Computed values

We ran optB88-vdW on Li3AgH4Se4 (P2) (remark: doubtful: it includes the strain energy of another functional's geometry) and found that its ΔE_f is -0.55 eV per atom.